Computed values

HSE06 gives a defect pair of a Ga atom occupying a Sn lattice site and a Ga atom occupying a Sn lattice site in rutile SnO2 (charge -1, spin 1/2, about Cs symmetry, nucleus: Sn with 6 O at 2.06 to 2.08 Å, 4.68 Å from the atom with the most spin) (remark: the isotropic part lacks core polarization) an isotropic ¹¹⁹Sn hyperfine coupling a of 18.4 MHz and an axial ¹¹⁹Sn hyperfine coupling b (A∥ = a + 2b) of 0.51 MHz.